1. Ta2Rh2GaAl (P-6m2): MACE-MPA-0 (machine-learned potential) elastic tensor component C44 31.64 GPa, Poisson's ratio (Voigt–Reuss–Hill average) 0.384, polycrystalline longitudinal sound velocity 4.872 km s⁻¹, transverse wave speed c_T in a polycrystalline solid 2.114 km s⁻¹, elastic Debye temperature θ_D 285.5 K
2. NpF3 (P63/m): SevenNet-0+D3(BJ) (machine-learned potential) elastic tensor component C44 33.17 GPa, Poisson's ratio (Voigt–Reuss–Hill average) 0.323, polycrystalline longitudinal sound velocity 3.291 km s⁻¹, transverse wave speed c_T in a polycrystalline solid 1.684 km s⁻¹, elastic Debye temperature θ_D 225.2 K
3. ordered Ta3Al0.5Ga0.5 (P-4m2): SevenNet-0 (machine-learned potential) elastic tensor component C44 44.98 GPa, Poisson's ratio (Voigt–Reuss–Hill average) 0.385, polycrystalline longitudinal sound velocity 4.225 km s⁻¹, transverse wave speed c_T in a polycrystalline solid 1.824 km s⁻¹, elastic Debye temperature θ_D 236.1 K
4. Ti4CrAlN2 (P-6m2): MACE-MPA-0 (machine-learned potential) elastic tensor component C44 90.06 GPa, Poisson's ratio (Voigt–Reuss–Hill average) 0.250, polycrystalline longitudinal sound velocity 7.575 km s⁻¹, transverse wave speed c_T in a polycrystalline solid 4.375 km s⁻¹, elastic Debye temperature θ_D 617.4 K
5. Hf2Ga2C (R-3m): PET-MAD-S 1.6 (machine-learned potential) elastic tensor component C44 30.36 GPa, Poisson's ratio (Voigt–Reuss–Hill average) 0.275, polycrystalline longitudinal sound velocity 4.417 km s⁻¹, transverse wave speed c_T in a polycrystalline solid 2.462 km s⁻¹, elastic Debye temperature θ_D 316.1 K
6. ZrCo4Al5 (P4/mmm): MACE-MPA-0 (machine-learned potential) elastic tensor component C44 123.4 GPa, Poisson's ratio (Voigt–Reuss–Hill average) 0.252, polycrystalline longitudinal sound velocity 7.041 km s⁻¹, transverse wave speed c_T in a polycrystalline solid 4.054 km s⁻¹, elastic Debye temperature θ_D 571.5 K
7. YPd2Al3 (P6/mmm), on the lattice of UPd2Al3: PET-OMat-S (machine-learned potential) elastic tensor component C44 59.94 GPa, Poisson's ratio (Voigt–Reuss–Hill average) 0.277, polycrystalline longitudinal sound velocity 5.677 km s⁻¹, transverse wave speed c_T in a polycrystalline solid 3.155 km s⁻¹, elastic Debye temperature θ_D 401.6 K
8. B2 MgLa (Pm-3m): DFT (LDA) elastic tensor component C44 40.47 GPa, Poisson's ratio (Voigt–Reuss–Hill average) 0.272
9. SrAg3Ga2 (P6/mmm): PET-OMat-S (machine-learned potential) elastic tensor component C44 21.27 GPa, Poisson's ratio (Voigt–Reuss–Hill average) 0.327, polycrystalline longitudinal sound velocity 3.525 km s⁻¹, transverse wave speed c_T in a polycrystalline solid 1.789 km s⁻¹, elastic Debye temperature θ_D 215.1 K
10. Ba3Mn2O3S4 (P63): CHGNet 0.3.0 (machine-learned potential) elastic tensor component C44 13.06 GPa, Poisson's ratio (Voigt–Reuss–Hill average) 0.369, polycrystalline longitudinal sound velocity 3.557 km s⁻¹, transverse wave speed c_T in a polycrystalline solid 1.621 km s⁻¹, elastic Debye temperature θ_D 192.4 K
11. LaLuAl2O6 (P-3m1): MACE-MPA-0 (machine-learned potential) elastic tensor component C44 120.3 GPa, Poisson's ratio (Voigt–Reuss–Hill average) 0.324, polycrystalline longitudinal sound velocity 6.119 km s⁻¹, transverse wave speed c_T in a polycrystalline solid 3.123 km s⁻¹, elastic Debye temperature θ_D 449.2 K
12. Mg4Zn2S3Te3 (P3m1): PET-OMat-S+D3(BJ) (machine-learned potential) elastic tensor component C44 10.29 GPa, Poisson's ratio (Voigt–Reuss–Hill average) 0.359, polycrystalline longitudinal sound velocity 4.370 km s⁻¹, transverse wave speed c_T in a polycrystalline solid 2.049 km s⁻¹, elastic Debye temperature θ_D 232.1 K